Simulation summary

crystal; space group; functional; remark; formation energy referenced to the P4mm phases of Pb3CdSSe3 and Pb3CdTeSe3 [meV/atom]
Cd2Pb6TeSSe6; I4mm, tetragonal; rSCAN; doubtful: it includes the strain energy of another functional's geometry; 5.328